When the band of the antisymmetric C-H stretch of CH2 bonded to C and N (2 modes per cell) at the reacting site before the step O-H* + O-Hf(NEtMe)3* → (O)2Hf(NEtMe)2* + HNEtMe (earlier: Hf(NEtMe)4 binds at O-H and loses NEtMe as HNEtMe) on amorphous SiO2 slab bearing 4.1 OH per square nanometer of surface (1.5 nm² supercell) is calculated with DFT (PBEsol) (remark: one small patch, and a learned potential made the glass), the mean bond length ⟨r⟩ of the stretching bonds is 1.112 Å.
When Ta segregated at the Σ9 (114)[1-10] symmetric tilt grain boundary in bcc Mo (one solute per 0.84 nm² of boundary area) is calculated with DFT (PBEsol) (remark: only its sign in r2SCAN was checked against measurements), the Rice-Wang embrittlement energy per solute atom, signed negative for embrittlers and positive for cohesion enhancers, solute at its lowest-energy site on either fracture surface is 0.45 eV.
We ran HSE06 on r²SCAN geometries on an In atom (neighbours O at 2.12, 2.17, 2.18, 2.22 and 2.58 Å; nearest metal Ga at 3.30 Å; 1.95 Å from the defect) with the most spin in its sphere at an O vacancy (charge +1; the missing O was bonded to 2 In and 1 Ga; nearest metals In at 1.9 Å, In at 2.0 Å, Ga at 2.3 Å, Ga at 3.6 Å and Ga at 3.6 Å) in amorphous In-Ga oxide (In:Ga = 1:1) (remark: a learned potential made the glass; this form is never the stable one in HSE06) and found that its integrated s spin density within the atom's PAW sphere is 0.132 electrons, its on-site p spin magnetisation within the PAW radius is 0.060 electrons and its l = 2 spin population in the atom's PAW augmentation sphere is 0.008 electrons.
We ran LAK + Landauer transport on the Σ31 (651)[-111] symmetric tilt grain boundary in fcc Rh (remark: the same calculation in r2SCAN missed its lab check) and found that its specific resistance (resistance × area) is 0.321 fΩ m², its mean electron reflection probability is 42.9 % and its area-normalised Landauer conductance, G/A is 1.336 ×10¹⁵ S/m².
We ran r²SCAN+rVV10 on wurtzite Ga0.75Sc0.25N with Y on 2.08% of the cation sites (stress-free, one quasi-random Ga35Sc12YN48 cell, lowest unconstrained path found for polarization reversal in 48 formula units) and found that its volume per cation site at the transition state is 24.64 Å³, its c/a ratio at the transition state is 1.579 and its calculated band gap (at the transition state) is 2.44 eV.
When t-phase HfO2 (space group P42/nmc) with 12.5 cation% Ce (+2% biaxial strain relative to the polar phase's (111) plane, lowest-energy orientation for this phase, one Hf28Ce4O64 SQS cell) is calculated with r²SCAN+rVV10 (remark: not checked against measurements; the tetragonal cell is distorted, and is tetragonal only on average), the ⟨ε_∞⟩ is 5.03.
We ran HSE06 on r²SCAN geometries on an O atom (neighbours Ga at 1.81 Å (which has 3 O), Zn at 1.98 Å (4 O), In at 2.11 Å (5 O); 3.19 Å from the defect) at an O vacancy (charge +1; the missing O was bonded to 1 In, 1 Ga and 1 Zn; nearest metals Ga at 1.9 Å, Zn at 2.4 Å, In at 2.5 Å, Zn at 2.9 Å and In at 3.5 Å) in amorphous In-Ga-Zn oxide (In:Ga:Zn = 4:2:3) (remark: not checked against measurements; a learned potential made the glass; it may ionize in a larger cell; this form is never the stable one in HSE06) and found that its ¹⁷O isotropic hyperfine coupling constant is -65.4 MHz, its ¹⁷O HFC tensor principal value of least magnitude is -55.0 MHz, its ¹⁷O hyperfine principal value (intermediate in magnitude) is -55.0 MHz and its ¹⁷O hyperfine principal value (largest in magnitude) is -86.2 MHz.
When an isolated pair of neutral S and Pb atoms (lowest electronic state found, spin-unrestricted) is calculated with scalar-relativistic CCSD(T) (remark: unlike r2SCAN's), the N_α − N_β at R = 0.45 Å is 2 and the N_α − N_β at R = 0.6 Å is 0.00.